DFT results

Ir(100) surface carrying 13.6 adsorbed fluorine atoms per nm², with no termination before adsorption, 1.18 nm² slab cell by r2SCAN+rVV10 (remark: from a provisional projection) => mean F-Ir ICOHP (added F bonded to 1 Ir) -4.60 eV, mean F-Ir bond order ICOBI (added F bonded to 1 Ir) 0.52